With r2SCAN, we obtain for Nb3Fe8Zn (R3m) a G of 91 GPa and an elastic modulus (E) of 232 GPa.

Calculations on a (001) slab of Tl2Ge2S5 (C2/c) with r2SCAN yield an ionization potential (IP) of 6.3 eV.

Calculations on MgNiAl5 (P2/m) with r2SCAN yield a volume per atom of 16 A^3/atom.

With r2SCAN+DMFT at 600 K with a fixed double counting, paramagnetic, we obtain for Pd3S (Cmcm) an Eg (DMFT, paramagnetic) of 0.0 eV, a m*/m_band (DMFT) of 1.10, a DMFT electronic specific heat coefficient per formula unit of 1.7 mJ/(mol K²), a maximum root-mean-square z component of the instantaneous local moment in DMFT of 0.73 Bohr magnetons and a maximum persistent local magnetic moment along one axis in the paramagnetic state (DMFT) of 0.00 Bohr magnetons.

Calculations on Ba3V4Ag3 (C2/m) with r2SCAN (remark: the magnetic order is undecided) yield a magnetic moment of 0.3 μB per atom.

With r2SCAN, we obtain for a (210) slab of V2Fe4BeSi (P4/mmm) (non-spin-polarized) a surface formation energy of 3.8 J m⁻².

Calculations on Zn2WO5 (Pc) with r2SCAN yield a volume per atom of 12 A^3/atom.

With r2SCAN, we obtain for BaGa2GeTe5 (Ima2) a calculated minimum direct band gap of 0.83 eV.

Calculations on Fe4GeSi4 (P4mm) with r2SCAN yield a maximum local moment m_max of 0.46 Bohr magnetons, a magnetisation μ0M of 0.00 T, an absolute spin polarisation at the Fermi level of 0.00 % and an E(lowest non-FM order) − E(FM) of -5 meV per magnetic atom.

Calculations on Hg2OS (P1) with r2SCAN+rVV10 yield a density of 8.66 g/cc, an E_hull (compound itself excluded from the hull) of 41 meV/atom and a cohesive energy of the solid of 2.37 eV atom⁻¹.

With r2SCAN, we obtain for VAu (P4/nmm) a calculated E_gap of 0.0 eV.

Calculations on SnV2O5 (C2/c) with r2SCAN+U+rVV10 yield a density of 5.80 g/cc and an E_hull (compound itself excluded from the hull) of 27 meV/atom.

With r2SCAN, we obtain for Ag2MgO2 (P21/c) a density of 6.79 g/cc, an E_hull (compound itself excluded from the hull) of 42 meV/atom, a cohesive energy of the solid of 3.86 eV atom⁻¹ and a N(EF) of 0.10 per eV per atom.

With r2SCAN, we obtain for InZr2SiN5 (P2/c) a volume per atom of 12 A^3/atom.

With r2SCAN, we obtain for Y2ScFe6Os3B6 (C222) a volume per atom of 12 A^3/atom.

With r2SCAN, we obtain for CrGa (Pnma) a G of 42 GPa and an elastic modulus (E) of 110 GPa.